formula	symmetry	case	functional	remark	result
Mg3Y3RhCuZn	P3	Zr substituting for Y, 1 in 9	r2SCAN+SOC	doubtful: it includes the strain energy of another functional's geometry	ΔE<sub>sub</sub> 0.47 eV
L12 FePd3	Pm-3m	(311) surface, 4.6 Å film	r2SCAN	-	surface energy σ 1.77 J m-2
CdCu<sub>2</sub>SiS<sub>4</sub>	I-42m	(100) face, 8.1 Å film	r2SCAN	-	electron affinity χ 5.41 eV
InNbO4	P2/c	Pd substituting for In, 1 in 4	HSE06	-	lattice parameter along the a axis 4.812 Å; b-axis lattice constant 5.787 Å; lattice parameter c 5.112 Å; average bond length at the dopant site (6 nearest neighbors) 2.104 Å; relative change in mean atomic volume -1.269 %
Cr<sub>2</sub>MnAg<sub>2</sub>S<sub>6</sub>	C2/m	(010) face, 15.4 Å film	r2SCAN+rVV10	-	computed electronic band gap 0.49 eV
K<sub>2</sub>H<sub>2</sub>SSe	P-1	-	r2SCAN	-	conduction-band effective mass 0.40 m₀
LiO<sub>2</sub>Cl	P4<sub>2</sub>/ncm	freestanding sheet, 1 layer	r2SCAN+D3(BJ)	-	conduction-band effective mass 1.27 m₀
SnAg<sub>3</sub>	I4/mmm	(100) face, 6.3 Å film	MS0	-	vacuum work function 4.27 eV